[r²SCAN] Nd₂CdGe₂ [P4/mbm, No. 127]: elastic constant (C11) = 102 GPa, elastic constant (C12) = 53.9 GPa, elastic constant (C13) = 57.9 GPa, elastic constant (C33) = 124 GPa, elastic constant (C44) = 70.0 GPa, elastic constant (C66) = 54.3 GPa
[r²SCAN+rVV10] LaAuBi₂ [I4/mmm, No. 139]: interband ε2 (0.5 eV) = 50, interband ε2 (0.75 eV) = 35, interband ε2 (1 eV) = 21, interband ε2 (1.25 eV) = 24, interband ε2 (1.5 eV) = 26, interband ε2 (2 eV) = 28
[r²SCAN] CeOsSi₃ [I4mm, No. 107]: states at the Fermi level = 0.62 per eV per atom
[r²SCAN] NbCuSi [Pnma, No. 62]: mean Bader charge (Nb) = 1.05 e, mean Bader charge (Cu) = -0.43 e, mean Bader charge (Si) = -0.62 e
[r²SCAN+rVV10] MgInGaSe₄ [I4̄, No. 82]: bulk over shear modulus = 1.92, longitudinal sound speed = 3.66 km/s, transverse sound speed = 2.03 km/s, mean sound speed = 2.26 km/s, Debye temperature = 226 K, minimum lattice thermal conductivity = 0.49 W/(m K)
[r²SCAN+U] CuMgP₂O₇ [P1̄, No. 2]: volume = 11.2 Å³/atom
[r²SCAN] YCo6Si6 [P6/mmm]: absorption of a small sphere in water (400 to 700 nm) = 12 μm²/μm³, absorption of a small sphere in water (700 to 1350 nm) = 4.7 μm²/μm³
[r²SCAN with spin–orbit coupling] KTl₂In₃Cl₆ [C2/m, No. 12]: valence spin splitting = 0.00 meV, valence spin splitting coefficient α = 0.00 eV Å, conduction spin splitting = 0.00 meV, conduction spin splitting coefficient α = 0.00 eV Å
[r²SCAN+rVV10] C₁₈H₁₆IS₈ [P1̄, No. 2]: states at Fermi level with spin-orbit coupling = 0.11 per eV per atom
[r²SCAN] Na₂(BrO₃)(ClO₃) [P2₁, No. 4]: formation energy = -0.67 eV/atom
[r²SCAN] Ti₃MnN [Cmcm, No. 63]: shear modulus = 72.6 GPa, Young's modulus = 184 GPa, Poisson ratio = 0.27, density = 5.16 g/cm³, hydrostatic bulk modulus = 132 GPa, universal anisotropy index = 0.73
[r²SCAN shifted to the HSE06 gap] gadolinium disulfide [P2₁/c, No. 14]: refractive index at long wavelengths = 2.89, electronic permittivity = 8.35, refractive index at 589 nm = 3.28, birefringence at long wavelengths = 0.415, birefringence at 589 nm = 0.768, onset of direct absorption at 1 per μm = 2.30 eV
[r²SCAN] potassium nitrite [P2₁/c, No. 14]: electron mass (at 5° from a) = 3.8 m_e, electron mass (at 5° from the normal to the ab plane) = 11 m_e, electron mass (along b) = 17 m_e
[r²SCAN+rVV10] AgGeTe₃ [Cc, No. 9]: volume = 30.8 Å³/atom
[HSE] HfSe [P6̄m2, No. 187]: calculated band gap = 0.00 eV
[r²SCAN] Cs₃AgPd₂F₉ [P3̄m1, No. 164]: nearest neighbours (Pd–F) = 2.12 Å, nearest neighbours (Ag–F) = 2.30 Å, nearest neighbours (Cs–F) = 3.09 Å
[r²SCAN+rVV10] CsLaVSe₄ [P2₁/m, No. 11]: mean Bader basin volume (Cs) = 39.0 Å³, mean Bader basin volume (La) = 22.4 Å³, mean Bader basin volume (V) = 11.1 Å³, mean Bader basin volume (Se) = 37.4 Å³
[r²SCAN] MnAu₂Zn₂ [C2/m, No. 12]: sizes of spin moments (with spin-orbit coupling, Mn) = 4.12 μB
[r²SCAN] Ca₂InGe₂ [P4/mbm, No. 127]: absorption of a small sphere in water (400 to 700 nm) = 15 μm²/μm³, absorption of a small sphere in water (700 to 1350 nm) = 6.8 μm²/μm³
[r²SCAN+rVV10] DyPo [Fm3̄m, No. 225]: electrons per atom (filled shells, Dy 5d) = 2.3, band centre from the Fermi level (filled shells, Dy 5d) = -3.22 eV, electrons per atom (filled shells, Po 6p) = 4.4, band centre from the Fermi level (filled shells, Po 6p) = -4.57 eV
[r²SCAN] La2Pt3AuAl4 [P-4m2]: electrons per atom (filled shells, La 5d) = 2.1, band centre from the Fermi level (filled shells, La 5d) = -2.52 eV, electrons per atom (filled shells, La 4f) = 0.2, band centre from the Fermi level (filled shells, La 4f) = -2.00 eV, electrons per atom (filled shells, Pt 5d) = 9.0, band centre from the Fermi level (filled shells, Pt 5d) = -3.65 eV
[r²SCAN] Ti₄NbRu₃ [Pmmm, No. 47]: interband ε2 (3 eV) = 23, interband ε2 (5 eV) = 13
[r²SCAN] Co₂ZnSi [Fm3̄m, No. 225]: magnetic moment = 0.00 μB/atom
[r²SCAN+U] Sr₂MnMoO₆ [I4/m, No. 87]: nearest neighbours (Mo–O) = 1.92 Å, nearest neighbours (Mn–O) = 2.13 Å, nearest neighbours (Sr–O) = 2.58 Å
[r²SCAN] NiRhCu₂ [P4mm, No. 99]: bulk modulus = 194 GPa
[r²SCAN] VFe4Pd15 [P4/mmm]: formation energy = -0.18 eV/atom
[r²SCAN+rVV10] PbSnGeCl6 [P42nm]: energy above hull = 90 meV/atom, cohesive energy = 3.18 eV/atom, density = 3.77 g/cm³, formation energy with spin-orbit coupling = -1.086 eV/atom
[HSE] La₃Tc₂O₁₀ [C2/m, No. 12]: calculated least direct gap = 1.15 eV
[r²SCAN+rVV10] NaCaPuBr₆ [P3̄1c, No. 163]: volume = 32.7 Å³/atom
[r²SCAN] RbTl2Al3F12 [R-3m]: calculated band gap = 6.14 eV
[r²SCAN] CaAu₈Zn₂ [C2/m, No. 12]: colour CIELAB (L*) = 87, colour CIELAB (a*) = -1, colour CIELAB (b*) = 5, colour CIELAB (C*) = 5
[r²SCAN] Ag₄SF [P1̄, No. 2]: mean Bader charge (Ag) = 0.37 e, mean Bader charge (S) = -0.72 e, mean Bader charge (F) = -0.76 e